Computed values

1. tin(II) selenide (SnSe) [P3m1], +2.4% (0001) biaxial strain, out-of-plane dimension fixed: LDA (remark: doubtful: it relaxed to a cell whose proportions differ from the given one's by over 8%) density of electronic states g(E) within roughly 0.2 eV on either side of the Fermi level 0.096 states/eV per atom, elastic strain energy 6.622 meV per atom, average in-plane stress (tensile positive) 1.512 GPa